Crystal; Symmetry; Case; Method; Remark; Result
monoclinic ordered Hf₀.₅Ti₀.₅ZrNiSi₃; Cm; -; PBEsol; -; density of states within about 0.4 eV of the Fermi energy 0.618 states/eV per atom
rhombohedral Ba₂SrRu₃O₉ (barium strontium ruthenium oxide); R3̄m; pressurized to 1.5 GPa; LDA; -; density of states within about 0.4 eV of the Fermi energy 0.593 states/eV per atom
monoclinic ordered Mo₀.₅W₀.₅Pt₂Si₃; Pm; biaxially strained by -1% in the (001) plane; optB88-vdW; -; density of states within about 0.4 eV of the Fermi energy 0.220 states/eV per atom
Sn4Cd2Se3Te3; P2/m; at 2 GPa; PBEsol; -; density of states within about 0.4 eV of the Fermi energy 0.209 states/eV per atom
CdSnAs2; Ama2; -; TM; -; density of states within about 0.4 eV of the Fermi energy 0.122 states/eV per atom
W2Mo2NbCrC6; Cm; -2.4% biaxial strain in the (001) plane; optB88-vdW; -; density of states within about 0.4 eV of the Fermi energy 0.353 states/eV per atom
tetragonal Ag₂NiGeSe₄; I4̄; (001)-layered antiferromagnetic order; r²SCAN; -; "density of states within about 0.4 eV of the Fermi energy 0.468 states/eV per atom; largest single-site spin moment (m_max) 0.958 Bohr magnetons"
monoclinic V-Cr-Mo compound V₈CrMo₃; C2/m; -; r²SCAN; -; density of states within about 0.4 eV of the Fermi energy 1.126 states/eV per atom
orthorhombic Nb-Ru compound Nb₁₁Ru; Immm; +3% axial strain along [010] at fixed cross-section; r²SCAN; -; "density of states within about 0.4 eV of the Fermi energy 1.111 states/eV per atom; E_strain 12.72 meV/atom; tension-positive uniaxial stress 7.904 GPa"
monoclinic Ir-Ni compound Ir₈Ni₃; C2/m; pressurized to 7.5 GPa; rev-vdW-DF2; -; density of states within about 0.4 eV of the Fermi energy 1.170 states/eV per atom
ζ-Fe2N-type CV₂; -; uniaxial strain ∥ [100]: +2%; PBEsol; -; "density of states within about 0.4 eV of the Fermi energy 0.676 states/eV per atom; E_strain 3.809 meV/atom; tension-positive uniaxial stress 6.186 GPa"
trigonal Ni-Pd-Cu-In compound Ni₂Pd₄Cu₃In₃; P3m1; pressurized to 6 GPa; PBEsol; doubtful: the average over energy may be far from the value at the Fermi level itself, and can even change the other way; density of states within about 0.4 eV of the Fermi energy 0.523 states/eV per atom